At the DFT (r2SCAN) level, Zr4C3Bi (P63/mmc) shows a formation energy from the elements of -0.89 eV/atom.